First-principles data

1. Sn3GeO8 [Immm], Sb atom occupying a Sn lattice site (site 1 of 2), on 1 of 6 sublattice sites: DFT (PBEsol) lattice constant a 6.315 Å, lattice constant b 6.674 Å, lattice constant c 6.660 Å, mean distance from the doped site to its 6 nearest neighbours 2.046 Å, change in volume per atom 1.592 %